formula & space group & functional & remark & formation energy per atom [eV atom⁻¹] \\
\hline
In$_{2}$Ga$_{2}$ZnCuO$_{8}$ & Pm, #6 & DFT-PBEsol & - & -1.56 \\
Rb4ZnCdPbSn & Cm & DFT-HSE06 & doubtful: it includes the strain energy of another functional's geometry & -0.17 \\
L12 NbRu$_{3}$ & - & PET-MAD-S 1.6 (machine-learned potential) & - & -0.14 \\
ordered BaSe$_{0.75}$Te$_{0.25}$ & Pmmm, #47 & DFT-PBEsol & - & -1.97 \\
palladium bismuth lead arsenide (Pd$_{14}$BiPbAs$_{4}$) & Cmmm, #65 & DFT-PBEsol & - & -0.34 \\
Ti-Nb-Ru compound Ti$_{3}$NbRu$_{4}$ & P4/mmm, #123 & DFT-HSE06 & doubtful: it includes the strain energy of another functional's geometry & -0.85 \\
La-Y-Ga compound LaY$_{2}$Ga$_{6}$ & R-3m, #166 & SCAN & doubtful: it includes the strain energy of another functional's geometry & -0.80 \\
Al$_{4}$B$_{2}$As$_{3}$Sb$_{3}$ & Cm, #8 & DFT-r2SCAN & - & -0.12 \\